Cr2Sb2O11 (R32, rhombohedral) by r2SCAN+U -> ρ 4.16 g/cm3, energy above the lowest-energy combination of other phases 61 meV/atom
alpha-hexacelsian (barium aluminum silicate) by DFT-r2SCAN -> ρ 3.28 g/cm3, energy above the lowest-energy combination of other phases -46 meV/atom, E_coh per atom 6.45 eV/atom; vs lab value: BaAl2Si2O8 (phase not stated): density = 3.45 g/cm³ (293 K)
Sr3CdO4 (R-3c, rhombohedral) by DFT-r2SCAN -> ρ 5.51 g/cm3, energy above the lowest-energy combination of other phases 161 meV/atom, E_coh per atom 4.62 eV/atom
Ho3S2 (R-3m, rhombohedral) by DFT-r2SCAN -> ρ 7.93 g/cm3, DOS at the Fermi level 0.41 per eV per atom
BaDy2S4 (Pnma, orthorhombic) by DFT-HSE06 -> ρ 5.46 g/cm3, energy above the lowest-energy combination of other phases -63 meV/atom; vs lab value: density = 5.46 g/cm³ (CaFe2O4 type, pycnometry)
Ti8GeSi7 (P-1) by DFT-r2SCAN -> ρ 4.55 g/cm3, energy above the lowest-energy combination of other phases 8 meV/atom, E_coh per atom 5.40 eV/atom, DOS at the Fermi level 0.24 per eV per atom
Y5SnTe4 (I4/m, tetragonal) by r2SCAN+rVV10 -> ρ 6.10 g/cm3, energy above the lowest-energy combination of other phases 4 meV/atom, E_coh per atom 5.00 eV/atom, DOS at the Fermi level 0.44 per eV per atom
PbPr2Se4 (I-42d, tetragonal) by r2SCAN+rVV10 -> ρ 7.24 g/cm3, energy above the lowest-energy combination of other phases 19 meV/atom; vs lab value: PbPr2Se4 (cubic, I-43d): density = 7.3531 g/cm³ (calculated from X-ray cell)